Calculated properties

Task: estimate the DFT (r2SCAN) result for the (210) surface of NaAl4W3Re4O27 [Pmc21].
Answer: surface energy γ 1.14 J/m²

Q: What does DFT (r2SCAN) give for Sr4TiTa3O12 [Cmmm, #65]?
A: The transparency bandwidth above the lowest plasmon energy is 2.92 eV, the width of the photon-energy range with indefinite permittivity is 0.00 eV, the chroma in the L*a*b* color space is 74, the L* colour parameter is 42, the CIELAB a* is 64 and the b* is 36.

Task: estimate the DFT (r2SCAN) result for Ca2Th4P5 [P-3m1, #164].
Answer: mass per unit volume 6.40 g/cm^3, ΔE vs. competing phases 20 meV/atom, cohesive energy per atom 5.63 eV/atom and DOS at the Fermi level 0.51 per eV per atom

Task: estimate the DFT (r2SCAN) result for FeCo2Ni [Fm-3m].
Answer: rigidity modulus 87 GPa and elastic modulus (E) 227 GPa

Q: What does Boltzmann equation in PET-MAD, on a structure that the potential relaxed and DFT didn't give for YTa3O6 [P-62m, #189] (temperature: 300)?
A: The orientationally averaged κph at T = 300 K from the BTE with MLIP force constants is 35.32 W/m-K, the lattice thermal conductivity along the most conductive direction at 300 K from the Boltzmann transport equation with a machine-learned potential is 45.80 W/m-K, the phonon thermal conductivity κph in the direction where it is lowest, from the Boltzmann equation with an ML potential at 300 K is 14.35 W/m-K, the ratio of largest to smallest principal lattice thermal conductivity at 300 K from the phonon Boltzmann equation with a machine-learnt potential is 3.19, the Tr(κL)/3 of the isotope-pure crystal at 300 K from the phonon Boltzmann equation with an ML interatomic potential is 35.34 W/m-K and the mean ratio of phonon linewidth to phonon frequency at 300 K from the Boltzmann equation with MLIP force constants is 0.45 %.

Task: estimate the r2SCAN+rVV10 result for TlOs3O9 [P6/mmm, #191].
Answer: ΔEf -1.13 eV/atom

Q: What does strained cells' stresses (r2SCAN) give for CdZn3Sb8 [C2, #5] (temperature: 900, bands: hse06, carriers: electrons, doping: 19)?
A: The longitudinal modulus used as AMSET input is 72 GPa.

Q: What does perturbation theory (r2SCAN) give for cinnabar-type mercury(II) telluride (temperature: 300, bands: hse06, carriers: holes, doping: 19)?
A: The electronic relative permittivity εel provided to AMSET is 14.6.